Computed values

[MACE-MPA-0+D3(BJ) (machine-learned potential)] SnGe4SiN8 [Pm], -2.4% axial strain along [100] at fixed cross-section: strain energy = 4.622 meV per atom, longitudinal stress in uniaxial tension (+) or compression (−) = -4.745 GPa
[EAM (force field)] WMoAl10 [P312], +1.5% [1-100] uniaxial strain: strain energy = 0.715 meV per atom, longitudinal stress in uniaxial tension (+) or compression (−) = 0.844 GPa
[PET-OMat-S (machine-learned potential)] Lu2RhCoC2 [Pmmm], (100) in-plane biaxial strain of +0.75%: strain energy = 1.932 meV per atom, mean in-plane normal stress in the tension-positive convention = 2.678 GPa
[PET-MAD-S 1.6 (machine-learned potential)] CsCdI2Br [Pmmm], -1.2% [010] uniaxial strain: strain energy = 0.688 meV per atom, longitudinal stress in uniaxial tension (+) or compression (−) = -0.486 GPa
[LDA] Pb2ZrTiO6 [Pmm2], +2% biaxial strain in the (010) plane, other dimensions held: strain energy = 8.654 meV per atom, mean in-plane normal stress in the tension-positive convention = 4.951 GPa
[SevenNet-l3i5 (machine-learned potential)] mercury sulfide (HgS) [P63mc], -1% [11-20] uniaxial strain: strain energy = 0.331 meV per atom, longitudinal stress in uniaxial tension (+) or compression (−) = -0.385 GPa
[optB88-vdW] RuAl2 [I4/mmm], +1% biaxial strain in (001), no Poisson relaxation: strain energy = 3.298 meV per atom, mean in-plane normal stress in the tension-positive convention = 3.554 GPa
[rigid-ion Morse (force field)] Sn2GeSiO8 [P2/m], (001) in-plane biaxial strain of +1.5%: strain energy = 5.687 meV per atom, mean in-plane normal stress in the tension-positive convention = 5.756 GPa
[LDA] Ga7N2P5 [R3m], +1.5% biaxial strain in the (0001) plane: strain energy = 4.961 meV per atom, mean in-plane normal stress in the tension-positive convention = 2.986 GPa
[GGA-PBEsol] CZTSe (Cu2ZnSnSe4) [I-42m], (100) in-plane biaxial strain of +1.5%: strain energy = 2.048 meV per atom, mean in-plane normal stress in the tension-positive convention = 1.003 GPa
[PBE+D3] perovskite cesium cadmium fluoride, +3.6% axial strain along [001] at fixed cross-section: strain energy = 6.690 meV per atom, longitudinal stress in uniaxial tension (+) or compression (−) = 3.024 GPa
[GGA-PBE] silica (SiO2) [Cc], +3% axial strain along [010] at fixed cross-section: strain energy = 2.102 meV per atom, longitudinal stress in uniaxial tension (+) or compression (−) = 1.520 GPa
[PET-OMAD-S (machine-learned potential)] Ba3HfZr2O9 [Cmmm], +3% biaxial strain in the (001) plane, other dimensions held: strain energy = 28.80 meV per atom, mean in-plane normal stress in the tension-positive convention = 9.798 GPa
[PET-MAD-S 1.6 (machine-learned potential)] Ti4Si3Ge [P2/m], +1.5% axial strain along [100] at fixed cross-section: strain energy = 1.634 meV per atom, longitudinal stress in uniaxial tension (+) or compression (−) = 2.286 GPa
[GGA-PBEsol] CuPt-ordered InGaSb2 [R3m], +2% biaxial strain in the (0001) plane: strain energy = 6.894 meV per atom, mean in-plane normal stress in the tension-positive convention = 1.752 GPa
[LDA] ZrMoTe4 [P-6m2], +4.5% biaxial strain in the (0001) plane: strain energy = 37.65 meV per atom, mean in-plane normal stress in the tension-positive convention = 4.944 GPa
[PBE+D3] AsTe [Fm-3m], +0.8% uniaxial strain along [111]: strain energy = 0.096 meV per atom, longitudinal stress in uniaxial tension (+) or compression (−) = 0.280 GPa
[PET-OMat-S (machine-learned potential)] wolframite-type nickel tungstate, +1.5% axial strain along [001] at fixed cross-section: strain energy = 2.326 meV per atom, longitudinal stress in uniaxial tension (+) or compression (−) = 4.326 GPa
[CHGNet 0.3.0+D3(BJ) (machine-learned potential)] strontium hafnate (SrHfO3) [P4/mbm], -0.75% [110] uniaxial strain: strain energy = 0.631 meV per atom, longitudinal stress in uniaxial tension (+) or compression (−) = -1.900 GPa
[SevenNet-l3i5 (machine-learned potential)] NaTl-type lithium aluminide, (001) in-plane biaxial strain of -0.75%: strain energy = 0.308 meV per atom, mean in-plane normal stress in the tension-positive convention = -0.411 GPa
[PET-OMat-S (machine-learned potential)] MnCoPt6 [P4/mmm], shear strain of +6.75% between the [001] and [100] directions: strain energy = 21.73 meV per atom, τ_shear = 7.101 GPa
[GGA-PBE] LaYNb2O8 [C2], +4.5% shear strain between [100] and [010]: strain energy = 2.529 meV per atom, τ_shear = 1.326 GPa
[MACE-MPA-0 (machine-learned potential)] LaGdO2S [P3m1], +3% [11-20] uniaxial strain: strain energy = 6.123 meV per atom, longitudinal stress in uniaxial tension (+) or compression (−) = 3.482 GPa
[SevenNet-l3i5 (machine-learned potential)] L12 AgAu3, (001) in-plane biaxial strain of +1%: strain energy = 0.693 meV per atom, mean in-plane normal stress in the tension-positive convention = 0.594 GPa
[rev-vdW-DF2] gallium(II) sulfide (GaS), 2D sheet, biaxial in-plane strain ε = -3%: strain energy = 17.68 meV per atom, avg. in-plane σ_2D (tension > 0) = -3.510 N/m
[GGA-PBEsol] HfZrTiGeO8 [I-4], +1.5% axial strain along [001] at fixed cross-section: strain energy = 2.117 meV per atom, longitudinal stress in uniaxial tension (+) or compression (−) = 4.700 GPa
[GGA-PBE] LaSb2As3 [P-6m2], (10-10) in-plane biaxial strain of +1.5%: strain energy = 3.680 meV per atom, mean in-plane normal stress in the tension-positive convention = 1.493 GPa
[GGA-PBE] magnesium sulfide (MgS) [P63mc], -0.5% [1-100] uniaxial strain: strain energy = 0.100 meV per atom, longitudinal stress in uniaxial tension (+) or compression (−) = -0.276 GPa
[GFN1-xTB (tight binding)] Bi5SbSe6 [P3m1], +6.75% shear strain between [1-100] and [0001]: strain energy = 10.47 meV per atom, τ_shear = 1.809 GPa
[PET-OMat-S (machine-learned potential)] CeCu3GaAl [P2/m], +1.2% biaxial strain in the (010) plane: strain energy = 2.315 meV per atom, mean in-plane normal stress in the tension-positive convention = 1.851 GPa
[PET-OMAD-S (machine-learned potential)] SrBiO3 [P21/c], +4.5% biaxial strain in the (001) plane, other dimensions held: strain energy = 48.77 meV per atom, mean in-plane normal stress in the tension-positive convention = 10.21 GPa
[GGA-PBE] AgInBr2 [P-3m1], +3% biaxial strain in the (0001) plane: strain energy = 4.176 meV per atom, mean in-plane normal stress in the tension-positive convention = 0.784 GPa